| compound | space group | case | functional | remark | result |
|---|---|---|---|---|---|
| cubic BaSnO3 | No. 221 | Sn-site Ga (Ga_{Sn}), 1/8 substitution | optPBE-vdW | doubtful | net spin magnetization integrated over the cell 0.000 μ_B; highest spin moment of any atom 0.000 μ_B |
| Mg2SiO4 | No. 36 | Si-site W (W_{Si}), 1/10 substitution | mBEEF | doubtful: the run may have ended in a false, metastable or unconverged electronic or spin state | net spin magnetization integrated over the cell 2 μ_B; highest spin moment of any atom 1.492 μ_B |
| Cd4ZnO5 | No. 160 | Zn-site Cu (Cu_{Zn}), 1/4 substitution | vdW-DF-cx | - | net spin magnetization integrated over the cell 1.094 μ_B; highest spin moment of any atom 0.549 μ_B |
| Li4SSe | No. 123 | S-site P (P_{S}), 1/4 substitution | r²SCAN | - | net spin magnetization integrated over the cell 1 μ_B; highest spin moment of any atom 0.325 μ_B |
| GaB4As5 | No. 8 | Ga-site Zn (Zn_{Ga}), 1/5 substitution | TASK | doubtful: the moment doesn't fit the electron count, so bands are partly filled on this k-mesh | net spin magnetization integrated over the cell 0.667 μ_B; highest spin moment of any atom 0.099 μ_B |
| MgCuP | No. 216 | neutral antisite Cu on the Mg sublattice (Cu_{Mg}), 24 atoms/cell | HSE | doubtful | net spin magnetization integrated over the cell 0.250 μ_B; highest spin moment of any atom 0.022 μ_B |
| Ag2O3 | No. 43 | Ag-site Pd (Pd_{Ag}), 1/12 substitution | SOGGA | - | net spin magnetization integrated over the cell 1 μ_B; highest spin moment of any atom 0.417 μ_B |
| CaB2H8 | P42/m | neutral H vacancy (site 3 of 3), 44-atom cell | GGA-PBEsol | - | net spin magnetization integrated over the cell 1 μ_B; highest spin moment of any atom 0.110 μ_B |
| Zn8S5Se2Te | No. 156 | neutral antisite Te on the Zn sublattice (Te_{Zn}) (site 5 of 8), 48 atoms/cell | TASK | - | net spin magnetization integrated over the cell 0.003 μ_B; highest spin moment of any atom 0.000 μ_B |
| H2MnPCO6 | No. 12 | Mn-site Pt (Pt_{Mn}), 1/4 substitution | r²SCAN-L | - | net spin magnetization integrated over the cell 17 μ_B; highest spin moment of any atom 4.593 μ_B |
| orthorhombic LaScO3 | Pnma | P substituting for O (5-fold site), 4.17% P | vdW-DF-cx | - | net spin magnetization integrated over the cell 1 μ_B; highest spin moment of any atom 0.494 μ_B |
| α-P3N5 | No. 15 | N-site Se (Se_{N}) (site 3 of 3), 1/30 substitution | LDA | - | net spin magnetization integrated over the cell 1 μ_B; highest spin moment of any atom 0.143 μ_B |
| lithium niobate-type ZnGeO3 | - | Zn-site Cu (Cu_{Zn}), 1/8 substitution | LDA | - | net spin magnetization integrated over the cell 1 μ_B; highest spin moment of any atom 0.612 μ_B |
| AgAlO2 | P63/mmc | Ru substituting for Ag, 1 in 8 | LDA | doubtful: the moment doesn't fit the electron count, so bands are partly filled on this k-mesh | net spin magnetization integrated over the cell 2.783 μ_B; highest spin moment of any atom 1.559 μ_B |
| Sn3O4 | P21/c | Mo substituting for Sn (3-fold site), 1 in 12 | GGA-PBEsol | - | net spin magnetization integrated over the cell 0.000 μ_B; highest spin moment of any atom 0.000 μ_B |
| ZnSiO3 ilmenite | - | Zn-site Au (Au_{Zn}), 1/8 substitution | PBEsol+SOC | - | net spin magnetization integrated over the cell 0.958 μ_B; highest spin moment of any atom 0.482 μ_B; largest single-atom μ_orb (magnitude) 0.214 μ_B |